First-principles data

monoclinic HfO2 in P21/c, Lu on Hf's site next to Ta on Hf's site, charge +1, spin 1/2, about C1 symmetry
functional: DD-PBE0 on HSE06 geometries
total net spin on hafnium atoms: -0.03 electrons
total net spin on lutetium atoms: 0.00 electrons
total net spin on oxygen atoms: 1.04 electrons
total net spin on tantalum atoms: 0.00 electrons